Simulation summary

orthorhombic Co3Pt in Amm2
functional: r2SCAN
modulus of rigidity: 78 GPa
Young's modulus E: 211 GPa

cubic Th4Os3 in I-43d
functional: r2SCAN
net magnetization: 0.00 μB per atom